DFT-r2SCAN run on ScZrP in Pnma finished: magnetic moment = 0.00 μB/atom
r²SCAN+rVV10 run on monoclinic Rb3Bi2Br9 in C2 finished: magnetic moment = 0.00 μB/atom